| compound | space group | case | method | surface energy γ [J/m²] |
|---|---|---|---|---|
| Cu3AsTe4 | I-42m | (112) surface | r2SCAN+rVV10 | 0.5 |